| Formula | System | Method | Remark | 0 K thermochemical limit for the reaction [eV] |
|---|---|---|---|---|
| gas-phase dissociative electron attachment e⁻ + AsMe2(NHtBu) → AsMe(NHtBu) + CH3⁻ | - | B2GP-PLYP-D3(BJ)//ωB97X-D3(BJ) | not checked against measurements | 2.57 |
| gas-phase dissociative ionization e⁻ + PMe2(NiPr2) → PMe2 + NiPr2⁺ (rearranged) + 2 e⁻ | - | ωB97M-V//ωB97X-D3(BJ) | not checked against measurements | 7.57 |
| the gas-phase ion-pair formation e⁻ + Hf(OMe)4(thf) → Hf(OMe)4⁻ + THF⁺ + e⁻ | thf: tetrahydrofuran | r²SCAN-D4//ωB97X-D3(BJ) | not checked against measurements | 10.07 |
| the gas-phase dissociative ionization e⁻ + LaCl2(OtBu) → LaCl2⁺ + OtBu + 2 e⁻ | - | CCSD(T)//ωB97X-D3(BJ) | not checked against measurements | 11.16 |
| gas-phase ion-pair formation e⁻ + Y(NH2)(NMe2)2 → Y(NMe2)2⁺ + NH2⁻ + e⁻ | - | B2GP-PLYP-D3(BJ)//ωB97X-D3(BJ) | not checked against measurements | 8.64 |
| gas-phase dissociative electron attachment e⁻ + TeMe(NHtBu) → Te(NHtBu)⁻ + CH3 | - | PBE0-D3(BJ)//ωB97X-D3(BJ) | not checked against measurements | 0.60 |
| ZrF4⁻ formation through loss of neutral C2H4 in DEA to gaseous ZrF4(C2H4) | - | CCSD(T)//ωB97X-D3(BJ) | not checked against measurements | -0.24 |
| gas-phase dissociative electron attachment e⁻ + GaMe2(hmds) → GaMe(hmds)⁻ + CH3 | hmds: bis(trimethylsilyl)amido | ωB97M-V//ωB97X-D3(BJ) | not checked against measurements | 1.63 |
| Cr(CO)4⁻ formation through loss of neutral C2H4 in DEA to gaseous Cr(C2H4)(CO)4 | - | ωB97M-V//ωB97X-D3(BJ) | not checked against measurements | -0.18 |
| the gas-phase dissociative electron attachment e⁻ + GeH2(NMe2)2 → GeH(NMe2)2⁻ + H | - | CCSD(T)//ωB97X-D3(BJ) | not checked against measurements | 1.79 |
| gas-phase dissociative electron attachment e⁻ + GaCl2(hmds) → GaCl(hmds)⁻ + Cl | hmds: bis(trimethylsilyl)amido | PBE0-D3(BJ)//ωB97X-D3(BJ) | not checked against measurements | 1.76 |
| the gas-phase ion-pair formation e⁻ + YEt2(NH2) → YEt2⁺ + NH2⁻ + e⁻ | - | r²SCAN-D4//ωB97X-D3(BJ) | not checked against measurements | 8.63 |
| the gas-phase dissociative electron attachment e⁻ + TiCl3(hmds) → TiCl3 + hmds⁻ | hmds: bis(trimethylsilyl)amido | PBE0-D3(BJ)//ωB97X-D3(BJ) | not checked against measurements | 1.24 |
| gas-phase dissociative electron attachment e⁻ + Hf(NMe2)3(OAc) → Hf(NMe2)3 + OAc⁻ | - | B2GP-PLYP-D3(BJ)//ωB97X-D3(BJ) | not checked against measurements | 2.79 |
| the gas-phase dissociative electron attachment e⁻ + Pt(CO)3(CNMe) → Pt(CO)3⁻ + CNMe | CNMe: methyl isocyanide | PBE0-D3(BJ)//ωB97X-D3(BJ) | not checked against measurements | -0.48 |
| gas-phase dissociative ionization e⁻ + YEt2(NH2) → YEt2 + NH2⁺ + 2 e⁻ | - | ωB97M-V//ωB97X-D3(BJ) | not checked against measurements | 15.46 |